{"compound": "monoclinic CaNiSi2O6", "space_group": "C2/c, monoclinic", "method": "r²SCAN", "formation energy from the elements [eV/atom]": -2.79}
{"compound": "orthorhombic CaRh", "space_group": "Cmcm, orthorhombic", "method": "r²SCAN", "formation energy from the elements [eV/atom]": -0.30}
{"compound": "rhombohedral ordered Sn0.2Ge0.8Te0.8Se0.2", "space_group": "R3m, rhombohedral", "method": "r²SCAN+rVV10", "formation energy from the elements [eV/atom]": -0.12}
{"compound": "orthorhombic La2Fe2Se5", "space_group": "Cmc21, orthorhombic", "method": "r²SCAN", "formation energy from the elements [eV/atom]": -1.45}
{"compound": "Li2Cd2O3", "space_group": "C2/m", "method": "r²SCAN", "formation energy from the elements [eV/atom]": -1.51}
{"compound": "orthorhombic Si2Te", "space_group": "Pmmn, orthorhombic", "method": "vdW-DF-cx", "formation energy from the elements [eV/atom]": 0.09}
{"compound": "orthorhombic Sc5Co2In4", "space_group": "Pbam, orthorhombic", "method": "r²SCAN", "formation energy from the elements [eV/atom]": -0.49}
{"compound": "monoclinic manganese(III) fluoride", "space_group": "C2/c, monoclinic", "method": "r²SCAN+U", "formation energy from the elements [eV/atom]": -2.77, "expt.": "formation enthalpy -1071 kJ/mol (298.15 K)"}